- uncovered (110) surface of GeO$_{2}$ with the rutile structure, ordered monolayer of the amine C6H7N (R-NH2 → RNH2*, R = phenyl), packing density 2.8 molecules/nm², 1 per supercell: rev-vdW-DF2 (remark: this kind of calculation missed its lab check; sensitive to the slab's thickness; such tilts were far too large) tail-group tilt (from surface normal) 55 deg
- pristine (111) facet of Al, ordered monolayer of the alkyne C6H10 (R-C≡CH → RCC* + ½ H2, R = butyl), packing density 3.63 molecules/nm², 1 per supercell: rev-vdW-DF2 (remark: this kind of calculation missed its lab check; such tilts were far too large) tail-group tilt (from surface normal) 59 deg
- bare tetragonal SrTiO3(001), SrO-ended, ordered monolayer of C6H6O (R-OH → RO* + H*, R = phenyl, H* on a surface anion), packing density 3.3 molecules/nm², 1 per supercell: rev-vdW-DF2 (remark: this kind of calculation missed its lab check; such tilts were far too large) tail-group tilt (from surface normal) 47 deg
- pristine (110) facet of Cu, ordered monolayer of the amine C18H39N (R-NH2 → RNH2*, R = octadecyl), packing density 5.58 molecules/nm², 1 per supercell: rev-vdW-DF2 (remark: this kind of calculation missed its lab check; such tilts were far too large) tail-group tilt (from surface normal) 20 deg
- clean (10$\bar{1}$0) facet of AlN, ordered monolayer of the sulfonic acid C4H10O3S (R-SO3H → RSO3* + H*, R = butyl, H* on a surface anion), packing density 3.24 molecules/nm², 1 per supercell: rev-vdW-DF2 (remark: this kind of calculation missed its lab check; such tilts were far too large) tail-group tilt (from surface normal) 60 deg
- pristine (111) facet of Au, ordered monolayer of the sulfonic acid C8H18O3S (R-SO3H → RSO3* + ½ H2, R = octyl), packing density 4.58 molecules/nm², 1 per supercell: rev-vdW-DF2 (remark: this kind of calculation missed its lab check; such tilts were far too large; without the herringbone reconstruction) tail-group tilt (from surface normal) 38 deg
- pristine (10$\bar{1}$0) facet of Ru, ordered monolayer of the thiol C4H10S (R-SH → RS* + ½ H2, R = butyl), packing density 4.36 molecules/nm², 1 per supercell: rev-vdW-DF2 (remark: this kind of calculation missed its lab check; such tilts were far too large) tail-group tilt (from surface normal) 42 deg
- β-Si$_{3}$N$_{4}$(0001) (6.0 OH/nm², 6.0 NH/nm²), ordered monolayer of the aminosilane C10H16F9NSi (O-H* + R-SiMe2(NMe2) → O-SiMe2R* + HNMe2, R = 1H,1H,2H,2H-perfluorohexyl), packing density 2 molecules/nm², 1 per supercell: rev-vdW-DF2 (remark: this kind of calculation missed its lab check; such tilts were far too large) tail-group tilt (from surface normal) 36 deg
- bare Ni(111), ordered monolayer of the carboxylic acid C13H10O2 (R-COOH → RCOO* + ½ H2, R = biphenyl-4-yl), 3.21 molecules per nm², 1 per cell: rev-vdW-DF2 (remark: this kind of calculation missed its lab check; such tilts were far too large) tail-group tilt (from surface normal) 43 deg
- hydroxylated monoclinic-phase HfO$_{2}$ ($\bar{1}$11) bearing 2.3/nm² terminal OH and 2.3/nm² bridging OH, ordered monolayer of the silanetriol C10H7F17O3Si (O-H* + R-Si(OH)3 → O-Si(OH)2R* + H2O, R = 1H,1H,2H,2H-perfluorodecyl), packing density 2.29 molecules/nm², 1 per supercell: rev-vdW-DF2 (remark: this kind of calculation missed its lab check; such tilts were far too large; the silanes aren't cross-linked; protons moved, so the layer isn't quite the equation's product; includes a rearrangement of the surface) tail-group tilt (from surface normal) 56 deg
- bare anatase TiO2(101), ordered monolayer of the carboxylic acid C7H5F9O2 (R-COOH → RCOO* + H*, R = 1H,1H,2H,2H-perfluorohexyl, H* on a surface anion), 2.58 molecules per nm², 1 per cell: rev-vdW-DF2 (remark: this kind of calculation missed its lab check; such tilts were far too large) tail-group tilt (from surface normal) 56 deg
- bare RuAl(110), ordered monolayer of the amine C10H6F17N (R-NH2 → RNH2*, R = 1H,1H,2H,2H-perfluorodecyl), 2.66 molecules per nm², 1 per cell: rev-vdW-DF2 (remark: this kind of calculation missed its lab check; r2SCAN+rVV10's magnetism here may be an artefact; such tilts were far too large) tail-group tilt (from surface normal) 50 deg
- pristine (111) facet of Pt, ordered monolayer of the carboxylic acid C13H26O2 (R-COOH → RCOO* + ½ H2, R = dodecyl), packing density 5 molecules/nm², 1 per supercell: rev-vdW-DF2 (remark: this kind of calculation missed its lab check; such tilts were far too large) tail-group tilt (from surface normal) 33 deg
- clean (10$\bar{1}$0) facet of GaN, ordered monolayer of the amine C10H6F17N (R-NH2 → RNH2*, R = 1H,1H,2H,2H-perfluorodecyl), packing density 2.03 molecules/nm², 1 per supercell: rev-vdW-DF2 (remark: this kind of calculation missed its lab check; such tilts were far too large; protons moved, so the layer isn't quite the equation's product) tail-group tilt (from surface normal) 63 deg
- pristine (111) facet of Ir, ordered monolayer of the phosphonic acid C12H27O3P (R-PO(OH)2 → RPO3* + H2, R = dodecyl), packing density 5.24 molecules/nm², 1 per supercell: rev-vdW-DF2 (remark: this kind of calculation missed its lab check; such tilts were far too large) tail-group tilt (from surface normal) 27 deg
- hydroxylated α-phase Al$_{2}$O$_{3}$ (1$\bar{1}$02) bearing 4.1/nm² terminal OH and 4.1/nm² bridging OH, ordered monolayer of the silanetriol C8H20O3Si (O-H* + R-Si(OH)3 → O-Si(OH)2R* + H2O, R = octyl), packing density 4.11 molecules/nm², 1 per supercell: rev-vdW-DF2 (remark: this kind of calculation missed its lab check; such tilts were far too large; the silanes aren't cross-linked; protons moved, so the layer isn't quite the equation's product) tail-group tilt (from surface normal) 45 deg